Calculated properties

According to r2SCAN+rVV10, tetragonal AsBaCdF (P4/nmm) has a density of 6.21 g/cc, a ΔE vs. competing phases of -31 meV atom⁻¹ and a cohesive energy E_c of 3.99 eV per atom.
At the r2SCAN+rVV10 level, Rb3Cr2H9 (R3m) shows a density of 2.82 g/cc, a ΔE vs. competing phases of -23 meV atom⁻¹ and a cohesive energy E_c of 2.45 eV per atom.
According to DFT (PBEsol), tetragonal Al2Mg9Ni4O16 (P4/mmm) has a density of 4.43 g/cc.
At the DFT (r2SCAN) level, tetragonal CsCuF3 (I4/mcm) shows a density of 5.17 g/cc and a cohesive energy E_c of 3.78 eV per atom.
According to DFT (r2SCAN), Rb2Cu3AlF12 (C2) has a density of 4.03 g/cc, a ΔE vs. competing phases of 8 meV atom⁻¹ and a cohesive energy E_c of 4.10 eV per atom.
According to DFT (r2SCAN), tetragonal Cd2Y (I4/mmm) has a density of 7.25 g/cc, a cohesive energy E_c of 2.41 eV per atom and a density of states at the Fermi level of 0.501 per eV per atom.
According to DFT (r2SCAN), tetragonal C5Hf4Y (I4/m) has a density of 10.92 g/cc, a ΔE vs. competing phases of 102 meV atom⁻¹, a cohesive energy E_c of 7.62 eV per atom and a density of states at the Fermi level of 0.26 per eV per atom.
According to r2SCAN+U, monoclinic CoF4 (P2_1/c) has a density of 3.66 g/cc and a ΔE vs. competing phases of 14 meV atom⁻¹.
According to DFT (r2SCAN), tetragonal AsIrSi2Sr (I4mm) has a density of 7.20 g/cc, a cohesive energy E_c of 4.95 eV per atom and a density of states at the Fermi level of 0.27 per eV per atom.
Experimentally, AuIn2 (Fm-3m) has a density of 10.3 g/cm³. According to DFT (r2SCAN), AuIn2 (Fm-3m) has a density of 9.99 g/cc, a cohesive energy E_c of 3.05 eV per atom and a density of states at the Fermi level of 0.33 per eV per atom.
At the r2SCAN+rVV10 level, tetragonal CdI6Tl4 (P4/mnc) shows a density of 6.99 g/cc, a ΔE vs. competing phases of -13 meV atom⁻¹ and a cohesive energy E_c of 2.51 eV per atom.
At the DFT (r2SCAN) level, hexagonal CrMgN2 (P6_3/mmc) shows a density of 5.00 g/cc and a cohesive energy E_c of 4.51 eV per atom.